[optB88-vdW] Nb4Te3 (R-3m, no. 166): mean atomic volume = 22.4 Å^3/atom